Computed values

DFT (r2SCAN) gives IrNiY2 in P21/m a states at Fermi level with spin-orbit coupling of 0.53 per eV per atom and a cohesive energy with spin-orbit coupling of 5.43 eV/atom.